net deposition reaction TiI4 (g) + 6 SiH2I2 (g) -> TiSi2 (s) + 4 SiI4 (g) + 6 H2 (g) / CCSD(T) with measured sublimation enthalpies and rev-vdW-DF2's formation energy of the solid / heat of reaction at 298 K (ΔH): -0.69 eV
reaction Mo((CH3)3CN)2(N(CH3)2)2* → Mo((CH3)3CN)2(N(CH3)2)* + N(CH3)2* on Mo(321) / rev-vdW-DF2 (remark: this method puts whole depositions too far uphill) / reaction energy E_rxn, non-interacting separate adsorbates: -2.57 eV
the gas-phase dissociation ZrCpMe → ZrMe + Cp / PBE0-D3(BJ)//ωB97X-D3(BJ) (remark: not checked against measurements; a ground state's spin is unsure) / bond strength (BDE, 0 K): 4.62 eV
hydrogen-covered InN(0001), reaction Mg(C5H5)2(g) + H* → MgC5H5* + C5H6(g) (exchange with a surface group; the molecule's C atom bonds to the surface group's H atom, and the rest of the molecule stays on the surface) at a surface In atom, H on three top atoms in four, 1.30 nm² cell / transition-state theory on HSE06-D3(BJ)//r²SCAN+rVV10 (remark: not checked against measurements) / log10 k (s⁻¹) for barrier crossing starting from an intermediate, 400 °C: 3.4 / log10 k (s⁻¹) for barrier crossing starting from an intermediate, 550 °C: 5.3 / log10 k (s⁻¹) for barrier crossing starting from an intermediate, 700 °C: 6.5
amorphous In-Ga oxide (In:Ga = 1:1), In atom (with a share of the trapped electrons; neighbours O at 2.09, 2.11, 2.11 and 2.13 Å; nearest metal In at 2.83 Å; 2.08 Å from the defect) at an O vacancy holding one H (charge -1; as H on metal; the missing O was bonded to 2 In and 1 Ga; nearest metals In at 1.8 Å, In at 2.1 Å, Ga at 2.1 Å, In at 3.7 Å and Ga at 3.7 Å) / HSE06 ΔSCF on r²SCAN geometries (remark: not checked against measurements; a learned potential made the glass; metals trap two of the electrons, and in HSE06 such forms are almost never as stable as charge +1; without the cell's charged background, about 0.2 eV higher per unit of positive charge) / XPS chemical shift ΔE_b of the In 3d level relative to its mean in the defect-free film: -0.35 eV
Cu (Fm-3m), coherent twin interface on the (111) plane, under 2% compressive biaxial strain in the plane / LDA on r²SCAN geometries (remark: not checked against measurements) / fault energy per unit area: 19.5 mJ/m²
monoclinic Ga2O3, Ga(i)-N(O), charge 0, on the O site with 3 Ga at 1.84 to 1.94 Å, atom: Ga with 3 O at 1.88 to 2.15 Å, 1 N at 1.93 Å and 1 Ga at 2.23 Å, part of the defect / r²SCAN ΔSCF (remark: such values missed their lab check, which had only other elements) / Ga 2p BE shift referenced to the mean over Ga sites in the pristine host: -0.91 eV / Ga 2p BE shift due to initial-state effects, relative to the pristine bulk value averaged over Ga sites: -0.17 eV / ΔE_B(Ga 2p) due to final-state effects (vs. site-averaged Ga in the pristine host): -0.74 eV
substitutional W on Si sites at the WSi2(110)/TaN(0001) interface (tetragonal WSi2, Ta-terminated WC-type TaN), one antisite atom per 0.71 nm², matched at 4:9 surface cells, rotated by 0.2°, TaN strained by 3.1% and 2.3% / RPBE (remark: not checked against measurements; an idealized interface, with no sites tried inside the TaN) / solute segregation energy to the energetically preferred site from a substitutional site in bulk WSi2 (negative if bound): -2.89 eV